## thallium thulium telluride (TlTmTe2) (space group R-3m)
r²SCAN results
average volume per atom: 34 Å³ per atom

## lead copper iron selenide (PbCu2FeSe4) (space group I-42m)
r²SCAN results
average volume per atom: 24 Å³ per atom